formula	space group	functional	remark	result
Y2H2TeSe3	Pm	PET-OMAD-S+D3(BJ) (machine-learned potential)	-	Hill-averaged shear modulus G_H 16.76 GPa; modulus of elasticity (Hill average) 42.64 GPa; highest phonon frequency at q = 0 for the cell used in the calculation 2258 1/cm; energy relative to the composition-weighted average of YHSe2 and YHTe2 in their P21/m forms 21.84 meV atom⁻¹; Poisson's ratio ν_H in the Hill approximation 0.272
Ga2Zn	C2/m	r²SCAN	doubtful	Fermi velocity averaged over the Fermi surface 13.96 10⁵ m/s
CaTi2Cu3	P4/mmm	SevenNet-0 (machine-learned potential)	-	Hill-averaged shear modulus G_H 19.74 GPa; modulus of elasticity (Hill average) 54.89 GPa; c11 100.1 GPa; c12 73.28 GPa; c13 71.77 GPa; c33 123.7 GPa
Ac2Lu2Te5S	Cm	r2SCANh	-	calculated smallest direct gap 1.498 eV
ZrNb2Pt	P42/mmc	PBEsol	-	c33 352.0 GPa; c44 67.33 GPa; Poisson's ratio ν_H in the Hill approximation 0.302; polycrystalline longitudinal sound velocity 5.346 km/s; shear sound speed (polycrystalline) 2.848 km/s; θ_D from the mean sound velocity 363.5 K
BSiAsN4	R3	PET-OMat-S (machine-learned potential)	-	Hill-averaged shear modulus G_H 75.44 GPa; modulus of elasticity (Hill average) 198.5 GPa; c11 368.9 GPa; c12 96.05 GPa; c13 96.56 GPa; c33 303.9 GPa
Cs3RbC4N4	Fmm2	r²SCAN	-	average volume per atom 30.1 Å^3/atom
Fr2KYBr6	Fm-3m	r²SCAN	-	a-axis length 11.80 Å; mass density 4.257 g/cm³; ⟨d_NN⟩ 3.094 Å